formula, space group, case, theory, remark, result
HfGeO4, P4/nbm, "neutral Ge monovacancy, 48-atom supercell", WC, "doubtful: the moment doesn't fit the electron count, so bands are partly filled on this k-mesh", net spin magnetisation per cell 1.223 μ_B; largest local spin magnetic moment μ_spin 0.250 μ_B
AgNCO, P21/m, "Hg substitutional on Ag, on 1 of 8 sublattice sites", rVV10, -, net spin magnetisation per cell 1 μ_B; largest local spin magnetic moment μ_spin 0.252 μ_B
ScZnCrO4, Imma, "neutral Sc-on-Zn antisite, 28-atom supercell", vdW-DF-C09, doubtful, net spin magnetisation per cell 0.004 μ_B; largest local spin magnetic moment μ_spin 2.865 μ_B
monoclinic MgWO4, -, "Re substitutional on W, on 1 of 4 sublattice sites", r²SCAN+D3(BJ), -, net spin magnetisation per cell 1 μ_B
BiO2, Pnna, "N substitutional on O (2-fold site), on 1 of 32 sublattice sites", N12, -, net spin magnetisation per cell 1.007 μ_B; largest local spin magnetic moment μ_spin 0.749 μ_B
NaTl2MnCl6, I4/m, "Cd substitutional on Na, on 1 of 5 sublattice sites", GAM, -, net spin magnetisation per cell 21 μ_B; largest local spin magnetic moment μ_spin 4.088 μ_B
orthorhombic CuGeO3, -, "H substitutional on O (3-fold site), on 1 of 18 sublattice sites", r²SCAN+D3(BJ), not the ground state, net spin magnetisation per cell 5 μ_B; largest local spin magnetic moment μ_spin 0.712 μ_B
K2NiF4-type Ca2SiO4, -, "K substitutional on Ca, on 1 of 10 sublattice sites", MS0, "doubtful: the moment doesn't fit the electron count, so bands are partly filled on this k-mesh", net spin magnetisation per cell 0.704 μ_B; largest local spin magnetic moment μ_spin 0.057 μ_B
InGa6P7, R3m, "neutral Ga monovacancy (site 5 of 6), 42-atom supercell", HSE06, doubtful, net spin magnetisation per cell 0.499 μ_B; largest local spin magnetic moment μ_spin 0.364 μ_B
rock-salt CdS, Fm-3m, "C substituting for S, 1 in 16", PBEsol, "doubtful: the moment doesn't fit the electron count, so bands are partly filled on this k-mesh", net spin magnetisation per cell 1.157 μ_B; largest local spin magnetic moment μ_spin 0.504 μ_B
ordered Sn0.25Ge0.25Si0.5O2, P2/m, "neutral Si monovacancy, 48-atom supercell", r²SCAN+rVV10, -, net spin magnetisation per cell 4 μ_B; largest local spin magnetic moment μ_spin 0.680 μ_B
Li4SrBi2, R-3m, "neutral Bi monovacancy, 49-atom supercell", r2SCAN, doubtful, net spin magnetisation per cell 0.250 μ_B; largest local spin magnetic moment μ_spin 0.012 μ_B
zircon-type LuVO4, I41/amd, "Ni substituting for V, 1 in 6", r2SCAN, -, net spin magnetisation per cell 3 μ_B; largest local spin magnetic moment μ_spin 1.465 μ_B
titanite-type CaAlSiO4F, -, "Ni substitutional on Al, on 1 of 6 sublattice sites", r²SCAN+rVV10, -, net spin magnetisation per cell 3 μ_B; largest local spin magnetic moment μ_spin 2.084 μ_B
K2Li3I5, C2/m, "Mg substituting for Li (4-fold site), 1 in 9", r²SCAN+rVV10, -, net spin magnetisation per cell 1 μ_B; largest local spin magnetic moment μ_spin 0.376 μ_B
GaAl6P7, R3, "Ti substituting for Al (site 2 of 2), 1 in 12", PBEsol+SOC, -, net spin magnetisation per cell 0.998 μ_B; largest local spin magnetic moment μ_spin 0.728 μ_B; largest orbital moment magnitude on any atom 0.017 μ_B